1. Cr3Si-type triniobium aluminide: GGA-PBE (remark: doubtful: the average over energy may be far from the value at the Fermi level itself, and can even change the other way) electronic DOS in a window of about ±0.2 eV centered on the Fermi energy 1.592 states/eV per atom
2. Pd3Pt2NiGe3 [Pm]: GGA-PBEsol electronic DOS in a window of about ±0.2 eV centered on the Fermi energy 0.236 states/eV per atom
3. Re2S3Se, free-standing 2D crystal: GGA-PBE (remark: doubtful) E_vac − EF 4.7 eV
4. W3Mo5 [C2]: PET-OMAD-S (machine-learned potential) mean atomic volume 15 Å3/atom
5. Hf2WMoN4 [C2/m], at 1.5 GPa: AM05 electronic DOS in a window of about ±0.2 eV centered on the Fermi energy 0.247 states/eV per atom
6. PbGeP2 [No. 156], (0001) in-plane biaxial strain of -2.4%: r2SCAN+D3(BJ) mean atomic volume 26 Å3/atom
7. scandium indium nitride (Sc3InN4) [No. 69]: SevenNet-l3i5 (machine-learned potential) enthalpy of formation -1.4 eV/atom
8. B2 TiRu, uniaxial [110] strain of +1.2%: GGA-PBE computed E_gap 0.0 eV; vs experiment: unstrained TiRu (B2, Pm-3m): band gap = 0 eV (a metal, no gap)